DFT results

## Nb3Se5 (P1)
r2SCAN results
electrons per atom (filled shells, Nb 4d): 4.2
band centre from the Fermi level (filled shells, Nb 4d): -3.17 eV
electrons per atom (filled shells, Se 4p): 4.3
band centre from the Fermi level (filled shells, Se 4p): -3.95 eV